Calculated properties

[RPBE] single adatom of Mo on Cu(100) with one quarter of its top-layer sites taken by Au (remark: the same calculation in r2SCAN+rVV10 missed its lab check on metal adatoms; the adatom is metastable, as it's lower once it enters or rearranges the surface; the added element's arrangement is assumed): ΔE_ads from the free atom (negative = exothermic) = -2.127 eV
[RPBE] isolated Ru adatom on Ru(0001) with in-surface Mn at a concentration of 1/4 ML (remark: the same calculation in r2SCAN+rVV10 missed its lab check on metal adatoms; the added element's arrangement is assumed): ΔE_ads from the free atom (negative = exothermic) = -4.967 eV
[RPBE] isolated Mo adatom on Mo(110) with in-surface Sb at a concentration of 1/4 ML (remark: the same calculation in r2SCAN+rVV10 missed its lab check on metal adatoms; the added element's arrangement is assumed): ΔE_ads from the free atom (negative = exothermic) = -3.660 eV